Computed values

PET-OMat gives BaOs2O6 (space group P-31m) (temperature: 1600) a mean αL (300–1600 K) from uMLIP molecular dynamics of 7.2 ppm/K and an α_max − α_min among the a, b and c axes (300 K to 1600 K, uMLIP-MD) of 31.3 ppm/K.

PET-MAD gives NbNi2Be3 (space group P6/mmm) (temperature: 1600) a mean αL (300–1600 K) from uMLIP molecular dynamics of 11.8 ppm/K and an α_max − α_min among the a, b and c axes (300 K to 1600 K, uMLIP-MD) of 9.4 ppm/K.

PET-MAD, by classical dynamics predicts that TaNiPt (space group Pbcm) (temperature: 1600) has a mean αL (300–1600 K) from uMLIP molecular dynamics of 10.0 ppm/K.

PET-OMat, by classical dynamics predicts that U4FeSi3 (space group I4/mcm) (temperature: 1600) has a mean αL (300–1600 K) from uMLIP molecular dynamics of 11.0 ppm/K.

PET-OMat gives CaMnO3 (space group R-3c) (temperature: 1600) a mean αL (300–1600 K) from uMLIP molecular dynamics of 25.5 ppm/K.

PET-MAD gives NaCl-type LaTe (temperature: 1600) a mean αL (300–1600 K) from uMLIP molecular dynamics of 15.6 ppm/K and an α_max − α_min among the a, b and c axes (300 K to 1600 K, uMLIP-MD) of 0.0 ppm/K.

PET-MAD gives SrTa2O6 (space group P4/mmm) (temperature: 1600) a mean αL (300–1600 K) from uMLIP molecular dynamics of 5.7 ppm/K and an α_max − α_min among the a, b and c axes (300 K to 1600 K, uMLIP-MD) of 5.5 ppm/K.